DFT results

Q: What does r2SCAN+rVV10 give for Tl2BaS2 (R-3m)?
A: The volume is 30.9 A^3/atom.

Q: What does r2SCAN, of the electrons alone, at long wavelengths give for K2CuBAs2 (C2/m)?
A: The birefringence δ is 1.606 and the refractive index (RI) is 2.639.

Task: estimate the r2SCAN meta-GGA result for Sr2C7P (P-1).
Answer: D_calc 3.11 g cm⁻³, energy of cohesion 6.38 eV per atom and density of states at the Fermi energy 0.21 per eV per atom

Task: estimate the r2SCAN meta-GGA result for 1T-vanadium(IV) sulfide.
Answer: width of the photon-energy interval showing hyperbolic behaviour 0.00 eV, C* (CIE L*C*h) 16, CIE L* 71, colour coordinate a* -6, CIELAB yellow-blue coordinate b* 15 and solar absorptance α_s (flat surface) 59 %

Q: What does r2SCAN+rVV10 give for thallium gallium ditelluride (TlGaTe2) (I4/mcm)?
A: The minimum optical phonon frequency at q = 0 is 22 1/cm, the ω_max(Γ) with LO–TO splitting is 227 1/cm and the average frequency of the IR-active modes is 29 1/cm.

Task: estimate the r2SCAN meta-GGA result for YAc2ScO6 (R3).
Answer: hydrostatic piezoelectric charge coefficient 30.1 pC/N, algebraically smallest principal piezoelectric strain constant under a polar-axis field -6.1 pC/N, largest shear piezoelectric strain constant 36.2 pC/N and maximum thickness-shear mode (TSM) coupling k² 14.2 %

Task: estimate the r2SCAN meta-GGA result for Zr5Ga3 (P63/mcm).
Answer: magnetic moment per atom 0.15 Bohr magnetons per atom

Task: estimate the r2SCAN meta-GGA result for BaPbSn2O6 (Imm2) (temperature: 300, carriers: electrons, doping: 19).
Answer: electron mobility μ_e at room temperature along the second-highest-mobility axis (AMSET) 60 cm²/(V s), ratio of POP to total scattering rate for electrons in the pristine crystal at room temperature 96 %, AMSET-calculated mobility at room temperature for an electron concentration of 10¹⁹ cm⁻³ 111 cm²/(V s), electrical conductivity at an electron concentration of 10¹⁹ cm⁻³ and 300 K (AMSET) 179 S/cm, electron DP constant 11.10 eV and clamped-ion permittivity ε_∞ used for AMSET transport calculations 4.8